Simulation summary

Crystal & System & Functional & Remark & Result \\
\hline
adsorbate-free Si(100) with buckled Si-Si dimers in a p(2×2) arrangement & surface Si atom (bonded to 3 Si, and to C of the adsorbate; 0.5 Å below the adsorbate-free surface's top heavy atom) beside reacted CF3COOH (split into C2F3O2 (on Si) and H (on Si)), adsorbate coverage of 0.85 per nm² & PBEsol ΔSCF on r2SCAN+rVV10 geometries & other products may be lower & Si 2p3/2 XPS peak position on a binding-energy scale zeroed at the adsorbate-free surface's vacuum level and calibrated with one measured line 104.24 eV; binding energy offset of the silicon 2p3/2 photoemission peak from the substrate's own peak -0.10 eV \\
amorphous SiO2 surface at a coverage of 4.1 OH per nm² & Si atom (in C2H7NSi; bonded to H and N, and to 2 O of the surface) of the adsorbed product of the step O-H* + O-SiH(NMe2)2* → (O)2SiH(NMe2)* + HNMe2 (earlier: SiH(NMe2)3 binds at O-H and loses NMe2 as HNMe2), adsorbate coverage of 0.69 per nm² & PBEsol ΔSCF on r2SCAN+rVV10 geometries & its lab check passed, but had no case like this; one small patch, and a learned potential made the glass; the surface is metastable, as it has a lower form; the product may have lower forms & Si 2p3/2 XPS peak position on a binding-energy scale zeroed at the adsorbate-free surface's vacuum level and calibrated with one measured line 107.61 eV; binding energy offset of the silicon 2p3/2 photoemission peak from the substrate's own peak -0.97 eV \\
clean (010) face of orthorhombic NiSi (Pnma, shortest axis b) & surface Si atom (bonded to 4 Ni and Si, and to Ta of the adsorbate; level with the adsorbate-free surface's top heavy atom) beside reacted TaCl5 (split into Cl3Ta (on Ni and Si) and 2 × Cl (on Si)), adsorbate coverage of 0.89 per nm² & PBEsol ΔSCF on r2SCAN+rVV10 geometries & its lab check passed, but had no case like this; the thin slab distorts; the surface is metastable, as it has a lower form; other products may be lower & Si 2p3/2 XPS peak position on a Fermi-referenced binding-energy scale calibrated with one measured line 99.45 eV; binding energy offset of the silicon 2p3/2 photoemission peak from the substrate's own peak -0.31 eV \\
CoSi2(111) without adsorbates, its outer trilayer consisting of one Co plane between two Si planes & Si atom (in SiH3; bonded to 3 H, and to Co of the surface) of reacted Si2H6 (split into SiH3 (on Co) and SiH3 (on Co and Si)), adsorbate coverage of 0.91 per nm² & PBEsol ΔSCF on r2SCAN+rVV10 geometries & its lab check passed, but had no case like this; other products may be lower & Si 2p3/2 XPS peak position on a Fermi-referenced binding-energy scale calibrated with one measured line 99.36 eV; binding energy offset of the silicon 2p3/2 photoemission peak from the substrate's own peak -0.22 eV \\